Computed values

formula & space group & system & functional & remark & average rate of phonon scattering by defects at 2 THz [ns⁻¹] & average rate of phonon scattering by defects at 3 THz [ns⁻¹] & average rate of phonon scattering by defects at 4 THz [ns⁻¹] & average rate of phonon scattering by defects at 6 THz [ns⁻¹] & average rate of phonon scattering by defects at 8 THz [ns⁻¹] & average rate of phonon scattering by defects at 12 THz [ns⁻¹] \\
\hline
cubic MgO & Fm-3m & Ni_Mg, N_defect = 1e20 cm^-3, charge state +2, free-carrier scattering omitted & r²SCAN + T-matrix and Boltzmann transport & this method missed its lab check on dopants that give free carriers; the defect's scattering is probably a little low & 0.26 & 1.5 & 6.8 & 89 & 100 & 140 \\